Calculated properties

With HSE06 hybrid DFT, we obtain for KBeAs (space group P63/mmc) a computed Eg (direct) of 1.77 eV and a bandgap calculated with spin–orbit coupling (SOC) of 1.62 eV. With r2SCAN+rVV10, we obtain for the LiF(100) (Fm-3m)/NaErS2(10-14) (R-3m) interface an ideal work of separation (W_sep) of 0.428 J m⁻², a shortest distance across the interface of 2.38 Å and a dipole potential step across the interface of -1.37 eV. With HSE06+SOC, we obtain for Ge/Ge0.875Sn0.125 on Ge(001) a computed bandgap of Ge of 0.716 eV. With r2SCAN meta-GGA, we obtain for the Zr/Si(100) metal-semiconductor junction an interfacial energy of -3.03 J m⁻². Calculations on Fm-3m Co2MnGe(110) on Pm-3m BaZrO3(110) with r2SCAN+rVV10 (remark: this method failed a lab check: work of separation) yield an ideal work of separation (W_sep) of 1.50 J m⁻². With r2SCAN+rVV10, we obtain for Ir(001) in contact with X1 oxyorthosilicate-structured La2SiO5(−101) an interfacial distance of 1.63 Å. Calculations on Fm-3m Li2S(111) on Fm-3m CaS(100) with r2SCAN+rVV10 yield an ideal work of separation (W_sep) of 0.417 J m⁻², a shortest distance across the interface of 2.48 Å and a dipole potential step across the interface of -0.312 eV. Calculations on the 1L SnSe/Cu3Au(111) interface with r2SCAN+rVV10 with HSE06 band edges (remark: this method failed a lab check: a barrier's change between two contacts, against spectra) yield an electron Schottky barrier of 0.805 eV and a hole Schottky barrier of 0.740 eV. Calculations on Pm-3m Pd3Sn(100) on I-42d CuAlTe2(001) with r2SCAN+rVV10 with HSE06 band edges (remark: this method failed a lab check: a barrier's change between two metals on one substrate) yield an electron Schottky barrier of 1.64 eV and a hole Schottky barrier of 0.475 eV. Calculations on the ThN(111) (Fm-3m)/Cu2HgSiS4(010) (Pmn21) interface with r2SCAN+rVV10 (remark: this method failed a lab check: work of separation) yield an ideal work of separation (W_sep) of 2.73 J m⁻². Calculations on Ta2Mn3Ge (space group P63/mmc, #194) with r2SCAN meta-GGA yield a maximum local magnetic moment of 2.18 Bohr magnetons, a Js of 0.00 T, a Fermi-level spin polarization magnitude of 0.00 % and an energy gain of the FM state over the most stable alternative spin configuration of -38 meV per magnetic atom. Calculations on Ti4C3N (space group R-3m, #166) with r2SCAN meta-GGA yield a B0 of 271 GPa. With r2SCAN+rVV10, we obtain for the Ti2N(210) (P42/mnm)/AlN(0001)A (P63mc) interface, coincidence cell 2 a shortest distance across the interface of 1.90 Å and a dipole potential step across the interface of -0.898 eV. With r2SCAN+rVV10 with HSE06 band edges, we obtain for P-3m1 TiSe2(0001) on R-3m CdCl2(0001) (remark: this method failed a lab check: a barrier's change between two metals on one substrate) an electron Schottky barrier of 1.36 eV and a hole Schottky barrier of 3.50 eV. With r2SCAN meta-GGA, we obtain for NbP (niobium phosphide) (space group P-6m2, #187) a net magnetic moment μ of 0.0 μB/atom. Calculations on P63/mmc Na3Sb(10-10) on Pnma SrCaSi(001) with r2SCAN+rVV10 yield an ideal work of separation (W_sep) of 0.621 J m⁻², a shortest distance across the interface of 3.03 Å and a dipole potential step across the interface of -0.338 eV. With r2SCAN+rVV10, we obtain for the NaCl(110) (Fm-3m)/Sr3Sn2O7(100) (Cmcm) interface, coincidence cell 2 an ideal work of separation (W_sep) of 0.545 J m⁻², a shortest distance across the interface of 2.33 Å and a dipole potential step across the interface of 1.23 eV. With r2SCAN+rVV10, we obtain for the TeO3(01-12) (R-3c)/4H SiC(11-20) interface an ideal work of separation (W_sep) of 4.10 J m⁻², a shortest distance across the interface of 1.47 Å and a dipole potential step across the interface of 2.59 eV. Calculations on the V2GaC(0001) (P63/mmc)/ZnSiN2(010) (Pna21) interface, coincidence cell 2 with r2SCAN+rVV10 (remark: this method failed a lab check: work of separation) yield an ideal work of separation (W_sep) of 3.40 J m⁻². Calculations on Sc2NbWC3H (space group R3m) with r2SCAN meta-GGA yield a modulus of rigidity (G) of 136 GPa and a Young's modulus (Y) of 336 GPa. With r2SCAN+rVV10, we obtain for P63/mmc BN(0001) on F-43m ZnTe(110) an ideal work of separation (W_sep) of 0.218 J m⁻², a shortest distance across the interface of 3.63 Å and a dipole potential step across the interface of -0.156 eV. Calculations on an YPt2(110) (Fd-3m) contact on Li3Sb(110) (Fm-3m), coincidence cell 3 with r2SCAN+rVV10 with HSE06 band edges (remark: this method failed a lab check: a barrier's change between two metals on one substrate) yield an electron Schottky barrier of 0.722 eV and a hole Schottky barrier of 0.307 eV. With r2SCAN meta-GGA, we obtain for Zr3Ta2SiB8 (space group P-6m2, #187) a formation enthalpy of -0.9 eV per atom. With r2SCAN meta-GGA, we obtain for BeZnGe2As4 (space group I-4, #82) a mean atomic volume of 21 A^3/atom. With r2SCAN+rVV10 with HSE06 band edges, we obtain for a film of Al2O3(0001) (R-3c) on GaAs(111)B (F-43m) a valence-band edge of Al2O3 above that of GaAs of -2.91 eV and a conduction-band edge of Al2O3 above that of GaAs of 3.99 eV. As measured, the interface of GaAs with Al2O3 has a valence band offset of 3.67 eV (GaAs's edge is the higher, film, HR-XPS core-level) and a conduction band offset of 2.09 eV (Al2O3's edge is the higher, (100) face, ALD film on S-passivated n-GaAs, XPS and energy loss). With r2SCAN+rVV10, we obtain for the Li2S(111) (Fm-3m)/CaZn2P2(0001) (P-3m1) interface, coincidence cell 2 an ideal work of separation (W_sep) of 0.443 J m⁻², a shortest distance across the interface of 2.61 Å and a dipole potential step across the interface of -1.21 eV. With DFT (PBEsol), we obtain for Ta2CoNiB2 (space group Pmc21) a B0 of 299 GPa. Calculations on Hf2OsZn (space group P4/mmm) with r2SCAN meta-GGA yield a mean atomic volume of 17 A^3/atom. With r2SCAN+rVV10 with HSE06 band edges, we obtain for a film of NaCl(100) (Fm-3m) on TlCl(110) (Pm-3m), coincidence cell 2 a valence-band edge of NaCl above that of TlCl of -1.48 eV and a conduction-band edge of NaCl above that of TlCl of 2.94 eV. Calculations on Fm-3m NaBr(100) on P63mc CdSe(10-10) with r2SCAN+rVV10 with HSE06 band edges yield a valence-band edge of NaBr above that of CdSe of -1.41 eV and a conduction-band edge of NaBr above that of CdSe of 2.47 eV. Calculations on Ti6SnN3 (space group P63/mmc, #194) with r2SCAN meta-GGA yield a maximum local magnetic moment of 0.23 Bohr magnetons, a Js of 0.00 T, a Fermi-level spin polarization magnitude of 0.00 % and an energy gain of the FM state over the most stable alternative spin configuration of -8 meV per magnetic atom. With r2SCAN+rVV10, we obtain for the MoP(10-11) (P-6m2)/HgCdO2(11-1) (C2/m) interface a shortest distance across the interface of 1.95 Å and a dipole potential step across the interface of -0.00266 eV.